Computed values

According to DFT-HSE06, H_i near the Si3N4/Al0.25Ga0.75N interfaces (polar faces of Al0.25Ga0.75N) (z = 2.0 Å into the Al0.25Ga0.75N from interface 2, Al0.25Ga0.75N N face (000-1) against Si3N4, coordination 1 N (q = +1) and 3 Al (q = -1)) (remark: one site in one model; this method missed its lab check) has an Et − Ev (+1/-1), Al0.25Ga0.75N of 3.17 eV, an EC − Et (+1/-1, Al0.25Ga0.75N) of 0.55 eV, a +1/-1 trap level above the valence band edge of amorphous Si3N4 of 2.71 eV and a trap level (+1/-1) below EC of a-Si3N4 of 1.74 eV. According to DFT-HSE06, N_O near the SiO2/Al0.25Ga0.75N polar-face interfaces (2.1 Å from interface 2 into the amorphous SiO2, N-polar (000-1) Al0.25Ga0.75N/SiO2 interface, site with 1 Ga + 1 Si neighbours) (remark: one site in one model; this method missed its lab check) has an Et − Ev (+2/+1), Al0.25Ga0.75N of 0.85 eV, an EC − Et (+2/+1, Al0.25Ga0.75N) of 2.87 eV, a +2/+1 trap level above the valence band edge of amorphous SiO2 of 1.71 eV, a trap level (+2/+1) below EC of a-SiO2 of 5.77 eV, an Et − Ev (+1/0), Al0.25Ga0.75N of 1.65 eV and an EC − Et (+1/0, Al0.25Ga0.75N) of 2.07 eV. At the DFT-HSE06 level, O_i near the Al2O3/Al0.25Ga0.75N(0001) interface (5.9 Å into the Al0.25Ga0.75N from interface 1, the Ga face, (0001), of Al0.25Ga0.75N against Al2O3, bonded to 1 Al + 3 Ga at charge +2, bonded to 1 Al + 2 Ga at charge -2) (remark: one site in one model; a metastable level; this method missed its lab check) shows an Et − Ev (0/-1), Al0.25Ga0.75N of 3.54 eV, an EC − Et (0/-1, Al0.25Ga0.75N) of 0.18 eV, a 0/-1 trap level above the valence band edge of amorphous Al2O3 of 3.74 eV and a trap level (0/-1) below EC of a-Al2O3 of 1.70 eV.